Computed values

4H-SiC [P63mc], B on Si's site next to Cl on C's site, 4H polytype, charge +1, spin 1/2, on the hexagonal site of C and the quasi-cubic site of Si, about C1 symmetry, nucleus: Si with 4 C at 1.87 to 1.90 Å, 3.14 Å from the atom with the most spin; PBEsol on HSE06 geometries (remark: rough, as it's sensitive to the k-mesh; the isotropic part lacks core polarization); isotropic part of the ²⁹Si hyperfine tensor: -28.6 MHz; axial spin-dipolar term b of the ²⁹Si A-tensor (A∥ = a_iso + 2b): -1.18 MHz
diamond cubic elemental silicon [No. 227], interstitial Cl (Cl_i), charge 0, spin 1/2, about C2 symmetry, nucleus: Si with 4 Si at 2.35 to 2.36 Å, 3.25 Å from the atom with the most spin, mean of 2 alike; DD-PBE0 on HSE06 geometries (remark: the cell is far too small for this state; sensitive to the k-mesh; the isotropic part lacks core polarization); isotropic part of the ²⁹Si hyperfine tensor: -15.9 MHz; axial spin-dipolar term b of the ²⁹Si A-tensor (A∥ = a_iso + 2b): 0.34 MHz